First-principles data

With PBEsol at r²SCAN's lattice, we obtain for a Mg substitutional on Si neighboring a C substitutional on Si in alpha-quartz SiO2 (charge -2, C1 symmetry, local vibrational mode: the 3rd highest of 4, in a phonon gap) (remark: its lab check passed, but had no case like this) a harmonic wavenumber of 920 cm-1.

Calculations on the band of the bend of SH bonded to Ge (one mode per cell) at the reacting site after the step H2S(g) → SH* + H* (at two bonded surface atoms (bare Ge and bare Ge)) on Ge(110) with adsorbed H covering the rest of the surface (1.4 nm² surface cell) with DFT (PBEsol) (remark: the product may have lower forms) yield a harmonic wavenumber of 688 cm-1.

With r²SCAN+rVV10, we obtain for a gain peak (mostly the rock of CH3 bonded to N) in the infrared difference spectrum (after less before, reacting groups only, field normal to the surface, 20 cm-1 line width) of the step N-H* + Hf(NMe2)4 → N-Hf(NMe2)3* + HNMe2 on AlN(10-10), with one NH2 on each top Al and one H on each top N (0.9 nm² cell) (remark: noisy force constants; the product may have lower forms) a harmonic wavenumber of 1265 cm-1.

With ωB97X-D3(BJ), we obtain for gaseous MnI2⁻ (quintet, anion of: manganese diiodide) a harmonic wavenumber (mode 1 of 4 in ascending order) of 64 cm-1, a harmonic wavenumber (mode 2 of 4 in ascending order) of 64 cm-1, a harmonic wavenumber (mode 3 of 4 in ascending order) of 131 cm-1 and a harmonic wavenumber (mode 4 of 4 in ascending order) of 297 cm-1.

With DFT (PBEsol), we obtain for the band of the bend of OH bonded to Ga and In (the 3rd highest in wavenumber of 3 such; 2 modes per cell) on amorphous InGaZnO4 surface with 6.9 OH groups per nm² (1.2 nm² surface cell) (remark: such values missed their lab check in r2SCAN+rVV10; one small patch, and a learned potential made the glass) a harmonic wavenumber (intensity-weighted mean) of 810 cm-1.

Calculations on interstitial H neighboring a Hf substitutional on Zr in m-ZrO2 (charge -1, C1 symmetry, local vibrational mode: the 2nd highest of 3) with r2SCAN meta-GGA yield a harmonic wavenumber of 1352 cm-1 and a harmonic wavenumber (D in place of the defect's H) of 971 cm-1.

With HSE06 at r²SCAN's lattice, we obtain for interstitial Cu neighboring a C substitutional on O in corundum (Al2O3) (charge -1, C1 symmetry, local vibrational mode: the highest of 2) (remark: its lab check passed, but had no case like this) a harmonic wavenumber of 1029 cm-1.

Calculations on the band of the antisymmetric Mo-F stretch of F bonded to Mo and Ru (one mode per cell) at the reacting site after the step MoF6 → MoF5* + F* on pristine Ru(0001) slab (1.0 nm² surface cell) with DFT (PBEsol) (remark: such values missed their lab check in r2SCAN+rVV10; the product may have lower forms) yield a harmonic wavenumber of 456 cm-1.